Calculated properties

r2SCAN+rVV10 gives a surface O atom (bonded to Ga, and to Si of the adsorbate; level with the adsorbate-free surface's top heavy atom) beside the adsorbed product of the step O-H* + SiH3(NiPr2) → O-SiH3* + HNiPr2 on GaN(0001), with OH on three in four of the top Ga atoms and H2O on the rest (coverage 0.95 per nm²) (remark: the slab has an unscreened polarization field; the surface is metastable, as it has a lower form; the product may have lower forms) a length of the O–Ga bond of 1.81 Å and a bond length between surface O and adsorbate Si of 1.61 Å.